DFT results

ScBrI₂ in #12 (at 1.5 GPa) was studied in LDA, where its lowest optical phonon frequency at Γ (imaginary shown as negative) equals 45.28 cm⁻¹.
Within PBEsol, titanium orthosilicate (TiSiO₄) in #216 is found to have a Hill shear modulus of 25.79 GPa, a Young's modulus (Voigt–Reuss–Hill average) of 72.07 GPa, a C11 of 139.8 GPa, a C12 of 105.6 GPa and a C44 of 33.95 GPa.
CaMgAu₂ in #123 was studied in PBEsol (remark: without LO-TO splitting), where its top zone-centre optical mode equals 244 cm⁻¹.
Within HSE06, scheelite lutetium orthovanadate is found to have a calculated E_gap of 4.2 eV. As measured, LuVO4 (I41/amd) has a band gap of 3.8 eV (single crystal).